First-principles data

* ferroelectric orthorhombic hafnia, Au_i defect, ground-state configuration along the migration path: PBEsol (remark: a rival form or path lies close; not checked against measurements) lowest principal elastic dipole moment at charge +3 and EF = Ev (positive sign: defect expands the lattice) 21.9 eV, intermediate principal value of the elastic dipole tensor (positive = expansive) for charge state +3, Fermi level at the VBM 25.2 eV, largest principal value of the elastic dipole tensor in charge state +3 with the Fermi level at the VBM (positive for lattice expansion) 45.0 eV
* second transition state in the aqueous cleavage of the W-O bond of WO2(OH)-OWO2OH (a cluster model of WO3) by HF2⁻ with NH4⁺, 3 further explicit waters, etchant at 1 mol/L, its parts already together, a path on which the metal first binds the new group; at this point: W-F forms and H transfer: B3LYP-D4/C-PCM W-O bond distance (bond to the leaving group) 1.910 Å, imag. freq. (abs. value) 100 1/cm, forming W–F bond distance 3.337 Å, angle between the forming bond and the leaving-group bond 87 deg
* 4H-silicon carbide (P63mc), Co_Si defect, 4H phase, 1×10²⁰ cm⁻³ defects on Si h sites, charge state +1, without free-carrier scattering: r2SCAN + T-matrix and Boltzmann transport (remark: this method missed its lab check on dopants that give free carriers; the defect's scattering is probably a little low) mean phonon-defect scattering rate τ⁻¹ at 2 THz from the force-constant perturbation VK alone 0.054 ns⁻¹, mean phonon-defect scattering rate τ⁻¹ at 3 THz from the force-constant perturbation VK alone 0.27 ns⁻¹, mean phonon-defect scattering rate τ⁻¹ at 4 THz from the force-constant perturbation VK alone 0.83 ns⁻¹, mean phonon-defect scattering rate τ⁻¹ at 6 THz from the force-constant perturbation VK alone 4.2 ns⁻¹, mean phonon-defect scattering rate τ⁻¹ at 8 THz from the force-constant perturbation VK alone 25 ns⁻¹, mean phonon-defect scattering rate τ⁻¹ at 12 THz from the force-constant perturbation VK alone 51 ns⁻¹
* cubic indium phosphide (F-43m), v_P defect, charge +2, spin 1/2, about C3v symmetry, nucleus: P with 4 In at 2.51 to 2.59 Å, 2.51 Å from the atom with the most spin, mean of 3 alike: HSE06 (remark: this charge is never the stable one) Voronoi spin population of the atom 0.019 electrons, p-orbital spin population in the atom's PAW sphere 0.009 electrons, Nd↑ − Nd↓ in the atom's PAW sphere 0.001 electrons
* hexagonal gallium nitride, Na_i migration, path: the lowest for long-range travel along one line, charge +1: HSE06 (remark: not checked against measurements) lowest principal value of the elastic dipole difference, saddle point minus orientation-averaged ground state (positive = expansive) -2.1 eV, ΔP2 (ΔP1 ≤ ΔP2 ≤ ΔP3), principal values of the saddle-point elastic dipole minus the orientation-averaged ground-state dipole, positive = expansive 9.8 eV, largest principal value of the saddle-point elastic dipole tensor relative to the orientationally averaged ground-state dipole tensor (positive for lattice expansion) 9.8 eV
* gas-phase reaction GeH3(tBu) → GeH2 + isobutane: transition-state theory on ωB97M-V//PBE0-D3(BJ) (remark: not checked against measurements) base-10 logarithm of the high-pressure limiting rate constant (in s⁻¹) at 200 °C -13.9, base-10 logarithm of the high-pressure limiting rate constant (in s⁻¹) at 300 °C -9.0, base-10 logarithm of the high-pressure limiting rate constant (in s⁻¹) at 400 °C -5.6
* cluster of 5 Ta atoms on adsorbate-free Si(100) in the p(2×2) buckled-dimer reconstruction, minimum-energy surface-parallel geometry: r2SCAN+rVV10 (remark: an atom lies within the surface; the flat form isn't level) minimum Ta-Ta interatomic distance in the cluster 2.76 Å, shortest bond length to surface Si 2.48 Å, net atomic charge summed over the cluster, Bader method 2.64 e, cluster net spin magnetic moment from Hirshfeld analysis 0.8 μB, cluster adhesion energy referenced to the unrelaxed gas-phase cluster in its supported shape (positive means bound) 16.95 eV
* Br on Se's site in free-standing monolayer GaSe: r2SCAN+rVV10 (remark: not checked against measurements) neutral formation energy referenced to solid Br and solid Se 1.45 eV
* a-SiO2, reaction Si-O + HBr → Si-Br + H-O of one molecule with one Si-O bond, for one representative 1.61 Å Si–O bond, attacked Si coordinated by 4 O, leaving O by 2 Si, Si–O–Si angle 158°: r2SCAN+rVV10 (remark: not checked against measurements; a learned potential made the glass) initial-state energy (molecule next to the bond) referenced to the free gas and the bare glass -0.33 eV
* interstitial H near the interface of GeO2 on Ge(001), 2.4 Å into the amorphous GeO2 from interface 1, bonded to 1 O at charge +1, bonded to 1 O at charge -1: HISS (remark: one site in one model; shallow levels aren't counted; the H stays a proton, with its electrons on the stack's own atoms; its depth differs with its charge) stable charge state q for EF = EV (Ge) 1 e, equilibrium defect charge for the Fermi level at EC of Ge -1 e
* zinc-blende aluminum arsenide, Sb_Al defect, charge state +2, free-carrier scattering neglected, defect concentration 1 × 10²⁰ cm⁻³: r2SCAN + T-matrix and Boltzmann transport (remark: this method missed its lab check on dopants that give free carriers; the defect's scattering is probably a little low) mode-averaged phonon-defect scattering rate at ν = 0.5 THz 0.031 ns⁻¹, mode-averaged phonon-defect scattering rate at ν = 1 THz 0.72 ns⁻¹, mode-averaged phonon-defect scattering rate at ν = 1.5 THz 6.7 ns⁻¹, mode-averaged phonon-defect scattering rate at ν = 2 THz 59 ns⁻¹, mode-averaged phonon-defect scattering rate at ν = 3 THz 78 ns⁻¹, mode-averaged phonon-defect scattering rate at ν = 4 THz 46 ns⁻¹
* germanium–lutetium neutral-atom pair in isolation, minimum-energy electronic state among those found: scalar-relativistic r2SCAN HOMO energy at 2.4 Å -4.08 eV
* fully strained (unrelaxed in-plane) epitaxial Ir layer on Re(0001), 3 atomic layers: r2SCAN+rVV10 work function (WF) 5.63 eV, shortest distance between the first layer and substrate Re atoms 2.67 Å, q_Bader per atom (first layer) -0.24 e, absolute Hirshfeld spin moment per atom of the top layer 0.00 μB, εd − EF (top layer) -2.24 eV
* the reaction AlHCl2* → AlCl2* + H* on Mo(110): harmonic transition-state theory on RPBE//rev-vdW-DF2 base-10 logarithm of the forward reaction rate constant in s⁻¹ at 200 °C 12.7, base-10 logarithm of the forward reaction rate constant in s⁻¹ at 300 °C 12.8, base-10 logarithm of the forward reaction rate constant in s⁻¹ at 400 °C 12.9, log10 of the backward rate constant in site⁻¹ s⁻¹ at 300 °C and unit coverages 11.7, log10 γ at 300 °C, γ = reaction probability per gas-surface collision 0.0
* wurtzite AlN with Si on 4.17% of the cation sites and C on 4.17% of the anion sites, stress-free, one quasi-random Al46Si2C2N46 cell: r2SCAN+rVV10 c-axis longitudinal acoustic velocity with piezoelectric stiffening 11.21 km s⁻¹
* dissociation of adsorbed SiH3 into adsorbed SiH2 and H on the Co/Si-terminated CoSi2(110) surface: harmonic transition-state theory on optB88-vdW//rev-vdW-DF2 (remark: the same calculation in rev-vdW-DF2 missed its lab check on barriers) base-10 logarithm of the forward reaction rate constant in s⁻¹ at 200 °C 11.6, base-10 logarithm of the forward reaction rate constant in s⁻¹ at 300 °C 11.9, base-10 logarithm of the forward reaction rate constant in s⁻¹ at 400 °C 12.2, log10 of the backward rate constant in site⁻¹ s⁻¹ at 300 °C and unit coverages 13.0
* interstitial H2 in an amorphous In–Ga–Zn oxide with atomic ratio In:Ga:Zn = 5:1:3, mean of void-adjacent sites: HISS (remark: a learned potential made the glass; not checked against measurements) minimum ΔE‡ for H2 → M–H + OH in one hop (charge state 0) 0.55 eV, lowest single-hop migration barrier of H2 in charge state 0 1.24 eV
* dissociative electron attachment to gas-phase IrH3 yielding H⁻ and IrH2: r2SCAN-D4//ωB97X-D3(BJ) (remark: not checked against measurements) reaction threshold energy from thermochemistry at 0 K 2.52 eV
* Hf0.5Zr0.5O2:Y (Pca2₁, 6.25% cation-site substitution, 1.56% of O sites vacant for charge balance), uniform switching through the tetragonal structure, (111) film, ε_biax = +2%, one quasirandom Hf15Zr15Y2O63 cell: r2SCAN (remark: the same calculation in r2SCAN+rVV10 missed its lab check; real films switch at far lower fields) intrinsic coercive field from the maximum slope of the switching path, forward 6.7 MV/cm, theoretical intrinsic coercivity from the steepest slope of the polarization-reversal path, backward 5.7 MV/cm
* oxygen at the asymmetric Σ9 (111)/(-1-15)[1-10] tilt boundary in face-centered cubic copper, 1 solute atom per 1.00 nm²: r2SCAN (remark: not checked against measurements) energy change on moving the solute from an interstitial site in bulk Cu to its most stable site on either fracture surface -2.32 eV
* an isolated pair of neutral P and V atoms, lowest electronic state found, relative to the separate atoms: scalar-relativistic MP2 (remark: not checked against measurements) interaction energy at a separation of 0.45 Å 1000.2 eV, interaction energy at a separation of 0.5 Å 746.6 eV, interaction energy at a separation of 0.6 Å 445.3 eV, interaction energy at a separation of 0.7 Å 283.4 eV, interaction energy at a separation of 0.8 Å 176.2 eV, interaction energy at a separation of 0.9 Å 107.0 eV
* low-density a-InGaZnO4 (ρ = 4.75 g/cm³), O atom (neighbours Zn at 1.94 Å (which has 3 O), Zn at 2.06 Å (3 O), In at 2.20 Å (5 O), In at 2.21 Å (5 O); 2.78 Å from the defect) at an O vacancy (charge +2; the missing O was bonded to 1 In and 3 Zn; nearest metals In at 2.0 Å, Zn at 2.0 Å, Zn at 2.3 Å, Zn at 3.1 Å and Zn at 3.2 Å): LAK on r2SCAN geometries (remark: such values missed their lab check; a learned potential made the glass) ¹⁷O quadrupolar coupling constant C_Q 1.77 MHz, asymmetry parameter η of the electric field gradient tensor 0.68
* a free-standing (011) film of 5 cation layers cut from monoclinic (P21/c) Hf0.5Zr0.5O2, Hf and Zr in alternate planes, bare: LDA on r2SCAN+rVV10 geometries (remark: not checked against measurements) γ_surf (mean of both faces) 1.94 J/m², energy difference E − Em (m: bulk monoclinic P21/c phase) 910.5 meV per cation, absolute value of the vacuum-level discontinuity across the film 0.37 eV
* interstitial O in a stack of monoclinic HfO2(010) between W(110) electrodes with 5.6 more O per nm², interface #1, 1.5 Å from the electrode's outermost atomic layer, 9.4×10¹³/cm²: PBEsol (remark: one site in one model) number of electrons transferred from the defect to the electrode (Bader) -0.95, Bader charge of the O atom -1.16 e
* the gas-phase dissociative electron attachment e⁻ + SiCl2(SH) → SiCl(SH)⁻ + Cl: PBE0-D3(BJ)//ωB97X-D3(BJ) (remark: not checked against measurements) reaction threshold energy from thermochemistry at 0 K 1.90 eV
* B-tantala, Se_O defect, occupying 8f with 2 Ta neighbours at an average 1.92 Å: DD-RSH-CAM trap level Et − Ev (+4/0) 3.46 eV, trap depth Ec − Et (+4/0) 2.19 eV
* hexagonal lanthana, Ga_i defect, ground-state configuration along the migration path: PBEsol (remark: a rival form or path lies close; not checked against measurements) lowest principal elastic dipole moment at charge +1 and EF = Ev (positive sign: defect expands the lattice) 9.0 eV, intermediate principal value of the elastic dipole tensor (positive = expansive) for charge state +1, Fermi level at the VBM 9.3 eV, largest principal value of the elastic dipole tensor in charge state +1 with the Fermi level at the VBM (positive for lattice expansion) 15.0 eV
* dizirconium silicide (I4/mcm), Zr_Si defect: r2SCAN + dilute-defect thermodynamics (remark: not checked against measurements; uses lower magnetic states in which it wasn't relaxed) Arrhenius formation energy at 300 °C at exact stoichiometry 3.47 eV, effective formation energy at 300 °C with 0.2 at.% excess Si 5.98 eV, effective formation energy at 300 °C with 0.2 at.% excess Zr 0.00 eV
* pristine Ru(0001), surface Ru atom (bonded to 9 Ru, and to Si of the adsorbate; 0.1 Å above the adsorbate-free surface's top heavy atom; one of 2 alike) beside the adsorbed product of the step SiMe3* → SiMe2* + Me* (earlier: SiMe3(NMe2) dissociates at its bond to NMe2), surface coverage 0.99 nm⁻²: RPBE ΔSCF on r2SCAN+rVV10 geometries (remark: its lab check passed, but had no case like this; the product may have lower forms) Ru 3d5/2 core-level binding energy relative to EF (calibrated against one experimental peak) 279.56 eV, ΔEB(Ru 3d5/2) relative to the substrate line -0.43 eV
* an O vacancy in a stack of amorphous SiO2 between Ru(0001) electrodes with 1.1 more O per nm², 3.8 Å from the electrode's outer plane at interface 2, in the amorphous SiO2, at a site bonded to 2 Si, 10.5×10¹³ per cm²: HSE06 (remark: one site in one model; run without spin; not checked against measurements) formation energy with the electron reservoir at the electrode Fermi level and O2 molecules as the atomic reservoir 5.85 eV, gettering energy of this site's O into interior interstitial sites of the electrode (negative = favorable) 7.01 eV, energy to move O from this site to the nearer interface (negative if favorable) 2.98 eV
* ZrO2:Ce (3.12 cat%) in the monoclinic P21/c phase, stress-free, Zr31CeO64 SQS supercell, one configuration: r2SCAN+rVV10 (remark: not checked against measurements) mean high-frequency relative permittivity 4.95
* amorphous Al2O3 with 7.2 OH per nm², reaction Mo(CO)6 → Mo(CO)5* + CO at a full inhibitor layer of iodoethane (bound by EtI + H* → C2H5* + HI; 4.5 per nm²), 1.11 nm² cell, gas at 10 Pa: transition-state theory on rev-vdW-DF2//r2SCAN+rVV10 (remark: not checked against measurements; no saddle was found; one patch of a glass that a learned potential made; the products lie above the transition state; the slab has a lower form; with estimated vibrations) log10 of the site-normalized net reaction rate in s⁻¹ at 150 °C, with competing channels neglected -21.6, log10 of the site-normalized net reaction rate in s⁻¹ at 250 °C, with competing channels neglected -17.5, log10 of the site-normalized net reaction rate in s⁻¹ at 350 °C, with competing channels neglected -14.6